r2SCAN+rVV10//rev-vdW-DF2 run on elementary step Ti(cyclo-CCHCHCHCH)Cl3* → TiCl3* + cyclo-CCHCHCHCH* on TiN(100) (N/Ti-terminated) (remark: the same calculation in rev-vdW-DF2 missed its lab check; close to its periodic image, so may depend on the cell's size) finished: E_a from the adsorbed reactant = 2.25 eV
r2SCAN+rVV10 run on a shorted capacitor of tetragonal (P4mm) BaTiO3 (001) between Ir(001) electrodes, 16 cation planes thick, ending in TiO2 below and BaO above, fcc Ir strained to fit the film, abrupt single-domain model, at the top electrode (remark: this method missed its lab check; carriers spilled into the film in r2SCAN+rVV10, so barriers and fields reflect a pinned band edge, not the interface; includes any change in the interface's bonding) finished: Δφ_Bn on switching P from pointing toward the electrode to pointing away from it = -1.06 eV, change in electron barrier height on polarisation reversal (away from the electrode minus towards it, rescaled to a thick film) = -1.04 eV, λ_eff = -0.134 Å